Mg on Hf's site next to interstitial H in monoclinic HfO2 (P21/c) (net spin 1 μB at charge -2 and 0 μB at charge -3, in a metastable form at charge -2) was studied in r²SCAN + one-dimensional multiphonon theory with HSE06 coupling (remark: one charge is never the lowest (negative U); the pair isn't bound at some charges; one vibration describes it poorly; such values missed their lab check badly, and real capture can be far faster), where its electron-capture cross section of the -2 charge state at 300 K, direct multiphonon process equals 2.3e-22 cm².
Within r²SCAN+rVV10, a (001)-oriented BaTiO3/BaZrO3 perovskite superlattice (period of 3 and 1 cation planes, no applied stress, Pmc21, pseudocubic lattice vectors with a ≤ b) (remark: not checked against measurements) is found to have a mean Ti polar displacement ⟨u_a⟩ of 0.162 Å, a mean Ti polar displacement ⟨u_b⟩ of 0.162 Å and a site-averaged Ti polar displacement δ_c of 0.000 Å.